Calculated properties

1. La2GaSbO7 in Imma: r2SCAN root mean square displacement (RMSD) of La along the crystallographic a axis at 298 K 0.067 Å, rms displacement u_rms of La along [010] at T = 298 K 0.086 Å, √⟨u_c²⟩ of La at 298 K 0.081 Å, root mean square displacement (RMSD) of Ga along the crystallographic a axis at 298 K 0.069 Å, rms displacement u_rms of Ga along [010] at T = 298 K 0.068 Å, √⟨u_c²⟩ of Ga at 298 K 0.069 Å
2. terbium nickel germanide (TbNi2Ge2) in I4/mmm: r2SCAN √⟨u_c²⟩ of Tb at 298 K 0.087 Å, rms thermal displacement of Tb atoms normal to the c axis at 298 K 0.074 Å, √⟨u_c²⟩ of Ni at 298 K 0.085 Å, rms thermal displacement of Ni atoms normal to the c axis at 298 K 0.101 Å, √⟨u_c²⟩ of Ge at 298 K 0.084 Å, rms thermal displacement of Ge atoms normal to the c axis at 298 K 0.086 Å
3. MgInF5 in C2/c: r2SCAN root mean square displacement (RMSD) of Mg along the crystallographic a axis at 298 K 0.080 Å, rms displacement u_rms of Mg along [010] at T = 298 K 0.080 Å, √⟨u_c²⟩ of Mg at 298 K 0.079 Å, root mean square displacement (RMSD) of In along the crystallographic a axis at 298 K 0.071 Å, rms displacement u_rms of In along [010] at T = 298 K 0.076 Å, √⟨u_c²⟩ of In at 298 K 0.081 Å
4. nickel platinum oxide (NiPt2O6) in P-31m: r²SCAN+U √⟨u_c²⟩ of Ni at 298 K 0.074 Å, rms thermal displacement of Ni atoms normal to the c axis at 298 K 0.066 Å, √⟨u_c²⟩ of Pt at 298 K 0.058 Å, rms thermal displacement of Pt atoms normal to the c axis at 298 K 0.052 Å, √⟨u_c²⟩ of O at 298 K 0.078 Å, rms thermal displacement of O atoms normal to the c axis at 298 K 0.071 Å
5. hafnium titanium nitride (HfTi2N) in Cmmm: r2SCAN root mean square displacement (RMSD) of N along the crystallographic a axis at 298 K 0.065 Å, rms displacement u_rms of N along [010] at T = 298 K 0.066 Å, √⟨u_c²⟩ of N at 298 K 0.064 Å
6. alpha-CoV2O6 in C2/m: r²SCAN+U root mean square displacement (RMSD) of Co along the crystallographic a axis at 298 K 0.094 Å, rms displacement u_rms of Co along [010] at T = 298 K 0.085 Å, √⟨u_c²⟩ of Co at 298 K 0.079 Å, root mean square displacement (RMSD) of V along the crystallographic a axis at 298 K 0.078 Å, rms displacement u_rms of V along [010] at T = 298 K 0.061 Å, √⟨u_c²⟩ of V at 298 K 0.070 Å
7. Sr2Cu3O4Br2 in I4/mmm: r2SCAN √⟨u_c²⟩ of Sr at 298 K 0.105 Å, rms thermal displacement of Sr atoms normal to the c axis at 298 K 0.095 Å, √⟨u_c²⟩ of Cu at 298 K 0.131 Å, rms thermal displacement of Cu atoms normal to the c axis at 298 K 0.065 Å, √⟨u_c²⟩ of O at 298 K 0.145 Å, rms thermal displacement of O atoms normal to the c axis at 298 K 0.075 Å
8. barium yttrium copper oxide (Ba2YCu3O7) in Pmmm: r2SCAN root mean square displacement (RMSD) of Cu along the crystallographic a axis at 298 K 0.067 Å, rms displacement u_rms of Cu along [010] at T = 298 K 0.062 Å, √⟨u_c²⟩ of Cu at 298 K 0.087 Å, root mean square displacement (RMSD) of O along the crystallographic a axis at 298 K 0.096 Å, rms displacement u_rms of O along [010] at T = 298 K 0.081 Å, √⟨u_c²⟩ of O at 298 K 0.099 Å
9. Fe3(BO3)2 in Pnnm: r²SCAN+U root mean square displacement (RMSD) of O along the crystallographic a axis at 298 K 0.074 Å, rms displacement u_rms of O along [010] at T = 298 K 0.088 Å, √⟨u_c²⟩ of O at 298 K 0.079 Å
10. BaIrSbO6 in P312: r2SCAN √⟨u_c²⟩ of O at 298 K 0.099 Å, rms thermal displacement of O atoms normal to the c axis at 298 K 0.094 Å
11. CaPdIrO6 in P-31c: r2SCAN √⟨u_c²⟩ of O at 298 K 0.097 Å, rms thermal displacement of O atoms normal to the c axis at 298 K 0.083 Å
12. BaSrMgSi2O7 in P21: r2SCAN root mean square displacement (RMSD) of Ba along the crystallographic a axis at 298 K 0.085 Å, rms displacement u_rms of Ba along [010] at T = 298 K 0.085 Å, √⟨u_c²⟩ of Ba at 298 K 0.086 Å, root mean square displacement (RMSD) of Sr along the crystallographic a axis at 298 K 0.085 Å, rms displacement u_rms of Sr along [010] at T = 298 K 0.092 Å, √⟨u_c²⟩ of Sr at 298 K 0.085 Å
13. Ba2TiSe4 in P21/m: r²SCAN+rVV10 root mean square displacement (RMSD) of Ba along the crystallographic a axis at 298 K 0.124 Å, rms displacement u_rms of Ba along [010] at T = 298 K 0.134 Å, √⟨u_c²⟩ of Ba at 298 K 0.107 Å, root mean square displacement (RMSD) of Ti along the crystallographic a axis at 298 K 0.107 Å, rms displacement u_rms of Ti along [010] at T = 298 K 0.107 Å, √⟨u_c²⟩ of Ti at 298 K 0.102 Å
14. Ba2CrMoO6 in I4/mmm: r²SCAN+U √⟨u_c²⟩ of O at 298 K 0.074 Å, rms thermal displacement of O atoms normal to the c axis at 298 K 0.075 Å
15. NaAlSi2O6 jadeite: r2SCAN root mean square displacement (RMSD) of Na along the crystallographic a axis at 298 K 0.124 Å, rms displacement u_rms of Na along [010] at T = 298 K 0.085 Å, √⟨u_c²⟩ of Na at 298 K 0.103 Å, root mean square displacement (RMSD) of Al along the crystallographic a axis at 298 K 0.062 Å, rms displacement u_rms of Al along [010] at T = 298 K 0.061 Å, √⟨u_c²⟩ of Al at 298 K 0.062 Å
16. In2BP3O12 in P63/m: r2SCAN √⟨u_c²⟩ of O at 298 K 0.117 Å, rms thermal displacement of O atoms normal to the c axis at 298 K 0.098 Å
17. YScO2S in P4mm: r2SCAN √⟨u_c²⟩ of S at 298 K 0.080 Å, rms thermal displacement of S atoms normal to the c axis at 298 K 0.104 Å
18. magnesium nickel germanide (MgNiGe) in Pnma: r2SCAN root mean square displacement (RMSD) of Ge along the crystallographic a axis at 298 K 0.083 Å, rms displacement u_rms of Ge along [010] at T = 298 K 0.074 Å, √⟨u_c²⟩ of Ge at 298 K 0.091 Å
19. I-Cu2MoS4 in I-42m: r²SCAN+rVV10 √⟨u_c²⟩ of Cu at 298 K 0.150 Å, rms thermal displacement of Cu atoms normal to the c axis at 298 K 0.106 Å, √⟨u_c²⟩ of Mo at 298 K 0.111 Å, rms thermal displacement of Mo atoms normal to the c axis at 298 K 0.077 Å, √⟨u_c²⟩ of S at 298 K 0.128 Å, rms thermal displacement of S atoms normal to the c axis at 298 K 0.107 Å
20. strontium yttrium silver selenide (SrYAgSe3) in P21/m: r²SCAN+rVV10 root mean square displacement (RMSD) of Ag along the crystallographic a axis at 298 K 0.151 Å, rms displacement u_rms of Ag along [010] at T = 298 K 0.122 Å, √⟨u_c²⟩ of Ag at 298 K 0.116 Å, root mean square displacement (RMSD) of Sr along the crystallographic a axis at 298 K 0.106 Å, rms displacement u_rms of Sr along [010] at T = 298 K 0.093 Å, √⟨u_c²⟩ of Sr at 298 K 0.114 Å
21. CaSn2O3 in Pnma: r²SCAN+rVV10 root mean square displacement (RMSD) of Ca along the crystallographic a axis at 298 K 0.090 Å, rms displacement u_rms of Ca along [010] at T = 298 K 0.112 Å, √⟨u_c²⟩ of Ca at 298 K 0.097 Å, root mean square displacement (RMSD) of Sn along the crystallographic a axis at 298 K 0.090 Å, rms displacement u_rms of Sn along [010] at T = 298 K 0.116 Å, √⟨u_c²⟩ of Sn at 298 K 0.108 Å
22. SrMn(BO3)2 in R-3: r²SCAN+U √⟨u_c²⟩ of Sr at 298 K 0.076 Å, rms thermal displacement of Sr atoms normal to the c axis at 298 K 0.088 Å, √⟨u_c²⟩ of Mn at 298 K 0.071 Å, rms thermal displacement of Mn atoms normal to the c axis at 298 K 0.054 Å, √⟨u_c²⟩ of B at 298 K 0.080 Å, rms thermal displacement of B atoms normal to the c axis at 298 K 0.066 Å
23. moskvinite KNa2YSi6O15: r2SCAN root mean square displacement (RMSD) of O along the crystallographic a axis at 298 K 0.103 Å, rms displacement u_rms of O along [010] at T = 298 K 0.109 Å, √⟨u_c²⟩ of O at 298 K 0.096 Å
24. stranskiite (CuZn2(AsO4)2): r2SCAN root mean square displacement (RMSD) of As along the crystallographic a axis at 298 K 0.068 Å, rms displacement u_rms of As along [010] at T = 298 K 0.078 Å, √⟨u_c²⟩ of As at 298 K 0.082 Å, root mean square displacement (RMSD) of O along the crystallographic a axis at 298 K 0.093 Å, rms displacement u_rms of O along [010] at T = 298 K 0.099 Å, √⟨u_c²⟩ of O at 298 K 0.109 Å